Calculations on the Hf_{In} defect in indium(II) sulfide (Pnnm) (1 in 16) with HSE06 (remark: doubtful: it relaxed to a cell whose proportions differ from the given one's by over 8%) yield an energy of substitution of -0.2 eV. Calculations on ZnBi₂O₄(010) (C2/m) (8.5 Å film) with HSE06 yield a surface formation energy of 0.6 J/m2. Calculations on VAu₃ (Pm3̄m) with PBEsol+DMFT yield a maximum dynamically screened moment of a d shell in the paramagnetic state of 3.338 μB and a largest instantaneous d-shell magnetic moment of 3.490 μB. Calculations on the V_{Ru}⁰ defect (next to 6 Ru and 8 Ti) in ScTi₂Ru₃ (P4/mmm) (54-atom cell) with r2SCAN+SOC yield a N(E) within ~0.4 eV of E_F of 0.400 states/eV per atom.